Simulation summary

CoFe3O6 in Cm
functional: DFT-HSE06
net spin moment: 0.10 μ_B/atom

Fe3Nd4O12 in R-3
functional: r2SCAN+U
remark: 4f moments left out; the magnetic order is undecided
net spin moment: 0.63 μ_B/atom

Ca2BaSb2 in I4/mmm
functional: HSEsol
net spin moment: 0.00 μ_B/atom

NbCsI4Cl2 in Cm
functional: HSEsol
net spin moment: 0.00 μ_B/atom

Tc2WSi in Fm-3m
functional: rev-vdW-DF2
net spin moment: 0.00 μ_B/atom

MgCoFeO4 in Imma
functional: DFT-HSE06
net spin moment: 0.14 μ_B/atom

NiBiLaBaO6 in I-4
functional: r2SCAN+U
net spin moment: 0.00 μ_B/atom

YBr3 in R-3
functional: r2SCAN+rVV10
net spin moment: 0.00 μ_B/atom

Cr2Li5H13 in C2/m
functional: DFT-r2SCAN
net spin moment: 0.10 μ_B/atom

S3O4Cl4 in P1
functional: rev-vdW-DF2
net spin moment: 0.00 μ_B/atom

Zn4NaSb3 in P-6m2
functional: r2SCAN+rVV10
net spin moment: 0.00 μ_B/atom

Mo2PrSi2C in P4/mmm
functional: DFT-PBE
remark: 4f moments left out
net spin moment: 0.00 μ_B/atom

ordered Cs0.8K0.2Br in Amm2
functional: r2SCAN+rVV10
net spin moment: 0.00 μ_B/atom

Mn4FeCr3F20 in P-1
functional: DFT-HSE06
net spin moment: 0.86 μ_B/atom

CrMoC2 in P-6m2
functional: DFT-PBE
net spin moment: 0.00 μ_B/atom

KF3 in Pnma
functional: r2SCAN+rVV10
net spin moment: 0.00 μ_B/atom

Sr2MnWO6 in P21/c
functional: DFT-r2SCAN
net spin moment: 0.00 μ_B/atom

Nb9Se in C2/m
functional: r2SCAN+rVV10
net spin moment: 0.00 μ_B/atom

half-Heusler MgLiP
functional: r2SCANh
net spin moment: 0.00 μ_B/atom

Cr2NCl in Pna2_1
functional: DFT-r2SCAN
net spin moment: 2.00 μ_B/atom

Ca3SiH2 in Cmcm
functional: r2SCAN+rVV10
net spin moment: 0.00 μ_B/atom

MoSe3 in Amm2
functional: r2SCAN+D4
net spin moment: 0.00 μ_B/atom

NiScSi2 in Cmcm
functional: DFT-PBE
net spin moment: 0.00 μ_B/atom

TaMn2As2F3 in C2
functional: r2SCAN+rVV10
net spin moment: 0.00 μ_B/atom